DFT results

clean (111) surface of iridium, surface Ir atom (bonded to 9 Ir, and to Si of the adsorbate; 0.1 Å above the adsorbate-free surface's top heavy atom) beside reacted trisilylamine (split into H3NSi3 (on Ir) and 6 × H (on Ir)), at a coverage of 0.98/nm²
functional: PBEsol ΔSCF on r2SCAN+rVV10 geometries
remark: its lab check passed, but had no case like this; other products may be lower
binding energy of the Ir 4f7/2 photoemission line (zero at the Fermi level, calibrated using one measured line): 60.45 eV
Ir 4f7/2 chemical shift referenced to the substrate's own Ir 4f7/2 line: -0.36 eV